Computed values

According to harmonic transition-state theory on RPBE//rev-vdW-DF2, the reaction Ni(C2H5)Cl* + H* → NiCl* + C2H6* on Al-terminated Ni2Al3(10-11) (remark: the saddle is only one stage's, and another may be higher; DFT didn't follow the whole path) has a log10 of the forward rate constant in site⁻¹ s⁻¹ at 200 °C and unit coverages of 3.7, a log10 of the forward rate constant in site⁻¹ s⁻¹ at 300 °C and unit coverages of 5.4, a log10 of the forward rate constant in site⁻¹ s⁻¹ at 400 °C and unit coverages of 6.5 and a log10(k_rev/s⁻¹) at 300 °C, per site at unit coverages of 2.8.